compound; space group; case; method; remark; result
Ti–N bond scission in TiF3-NHTi(OH)3 (oxidized Ti nitride surface cluster) by aqueous H2O2 with retention of the O–O bond; -; 3 additional explicit water molecules, 1 M etchant, pathway in which the metal first binds the incoming group; ωB97M-V/C-PCM//B3LYP-D4; "this method missed its lab check; the change with temperature is unreliable; the metal has fewer neighbors than in many solids, so may react far more easily than its film; the metal may hold too few waters; ωB97M-V's barriers on metals are below measured ones; forms with a further bridge, which can be much lower, were left out"; log10 of the Eyring rate per bond in s⁻¹ (80 °C, 1 mol/L of etchant) 8.1
HCl-mediated In–O bond scission in the In2O3 model cluster InCl2(H2O)-OIn(OH)2(H2O) in water; -; explicit solvation by 3 extra waters, 1 molar etchant in preassociated form, bond from metal to entering group formed first; ωB97M-V/SMD//B3LYP-D4; "this method missed its lab check; the change with temperature is unreliable; the metal has fewer neighbors than in many solids, so may react far more easily than its film; the metal may hold too few waters; ωB97M-V's barriers on metals are below measured ones; forms with a further bridge, which can be much lower, were left out"; "Gibbs energy barrier at 80 °C (largest rise from the reactants or any minimum reached first) 42.7 kJ/mol; log10 of the Eyring rate per bond in s⁻¹ (80 °C, 1 mol/L of preassociated etchant) 6.6"
NiAl; Pm-3m; He trapped at a vacancy of Ni, He next to 8 Al and 6 Ni; DFT (r2SCAN); not checked against measurements; "binding energy of interstitial He to the vacancy (positive if they attract, without zero-point energy) 3.07 eV; binding energy of interstitial He to the vacancy (positive if they attract, with zero-point energy) 3.07 eV"
reaction TiCpCl3* + H* → TiCpCl2* + HCl* on Si-terminated TiSi(210) (axes b < c < a); -; -; optB88-vdW//rev-vdW-DF2; "the same calculation in rev-vdW-DF2 missed its lab check; only an estimate, as no saddle converged"; activation barrier from the separately adsorbed reactants 1.64 eV
isolated Ag adatom on Ir(111) under 1.5% biaxial tensile strain; -; -; RPBE; not checked against measurements; hopping diffusion barrier in the easiest direction 0.092 eV
Ti2CN; I41/amd, no. 141; Nb(i) diffusion, ordered alloy; DFT (r2SCAN); -; "Bader charge of Nb (at the transition state) 1.37 e; magnetic moment of Nb (at the transition state) 0 μB; relaxation volume (at the transition state) 28.6 Å³; shortest Nb-N distance (at the transition state) 1.93 Å; shortest Nb-Ti distance (at the transition state) 2.25 Å; shortest Nb-C distance (at the transition state) 2.47 Å"
amorphous 2:3:1 indium-gallium-zinc oxide; -; "Ga atom (bonded to 4 O; 3.73 Å from the defect) at an O vacancy (charge 0; the missing O was bonded to 1 In and 2 Ga; nearest metals Ga at 1.5 Å, In at 1.9 Å, Ga at 2.4 Å, Ga at 3.3 Å and Ga at 3.7 Å)"; HSE06 on r2SCAN geometries; "such values missed their lab check; a learned potential made the glass"; quadrupole coupling C_Q of ⁷¹Ga 16.9 MHz
monolayer SiS (SnS type); -; without the polar distortion, at its own equilibrium lattice; DFT (PBEsol); "not checked against measurements; the gap closes away from the polar form, so it's sensitive to the k-mesh; the gap closes, so it's sensitive to the k-mesh"; energy relative to the polar form 175.94 meV per 4-atom cell
one Zr atom on free-standing monolayer 1T-TiS2 with one S vacancy in the upper face; -; at the transition state for passing through; r2SCAN+rVV10; -; "height above the sheet's mid-plane -0.51 Å; Bader charge of Zr 1.86 e; Hirshfeld moment of Zr 0.01 μB; net spin moment 2 μB; shortest Zr-S distance 2.31 Å; shortest Zr-Ti distance 2.94 Å"
Sb at the hcp Ru Σ7 (21-30)[0001] symmetric tilt GB; -; one impurity atom per 0.61 nm²; DFT (PBEsol); "only its sign in r2SCAN was checked against measurements; the host has moments that may be an artifact"; Rice-Wang change in the work of separation per solute atom (negative if embrittling) (solute left where the cleavage finds it) -1.02 eV
monoclinic HfO2; P21/c; Lu on Hf's site next to W on Hf's site, charge +1, atom: W with 7 O at 1.86 to 2.21 Å, part of the defect; DFT (r2SCAN); -; Bader charge of W (ground state) 3.06 e
zircon (ZrSiO4); -; complex formed by a substitutional Al impurity at the Si site and a substitutional Al impurity at the Si site (Al(Si)–Al(Si)), charge -1, spin 1/2, about Cs symmetry, nucleus: O with 1 Si at 1.63 Å and 2 Zr at 2.13 to 2.32 Å, 2.79 Å from the atom with the most spin, mean of 2 alike; r2SCAN on HSE06 geometries; "this charge is never the stable one; in a test radical the isotropic part was over 25% off the all-electron value"; "isotropic ¹⁷O hyperfine coupling a -5.86 MHz; axial ¹⁷O hyperfine coupling b (A∥ = a + 2b) -6.40 MHz"